Calculated properties

HISS predicts that iron on the indium site with added hydrogen near the interface of a-HfO2 on a-In2O3 (a-In2O3 side of interface 1, d = 3.0 Å) (remark: one site in one model; includes a wider rearrangement of the stack; not checked against measurements) has a passivation reaction energy referenced to H2 molecules, with the Fermi level at mid-gap of amorphous In2O3 (negative = exothermic) of -2.65 eV.

HISS predicts that a vacancy on an O site with H incorporated, near the interface of Al2O3 on In0.5Ga0.5As(001) with As termination (in amorphous Al2O3, 1.8 Å from interface 1, where the upper (001) face of In0.5Ga0.5As, terminated by As, meets Al2O3) (remark: one site in one model; not checked against measurements) has a reaction energy ΔE of passivation by atom exchange with H2 molecules, for a Fermi level in the middle of the In0.5Ga0.5As band gap (ΔE < 0 if exothermic) of -0.58 eV.

r2SCAN meta-GGA gives C on Ga's site with added H near the interface of Al2O3 on GaN(0001) (Al2O3/GaN interface 1, gallium-polar (0001) orientation of the GaN, 5.9 Å into the GaN) (remark: one site in one model; the passivant doesn't stay bonded at the defect; not checked against measurements) a reaction energy ΔE of passivation by atom exchange with H2 molecules, for a Fermi level in the middle of the GaN band gap (ΔE < 0 if exothermic) of -0.60 eV.